Computed values

formula & method & d$_{TS}$(C-H), breaking bond [Å] & imaginary frequency of the transition state (magnitude, rigid slab) [1/cm] & net Bader charge on the adsorbate in the activated complex [e] & zero-point energy correction to the forward activation energy [eV] \\
\hline
CH$_3$C(C)C(CH$_2$)(CH$_3$)O* dissociation to CH$_3$C(C)C(CH)(CH$_3$)O* + H* at the (0001) surface of ruthenium & rev-vdW-DF2 & 1.70 & 818 & -1.27 & -0.14 \\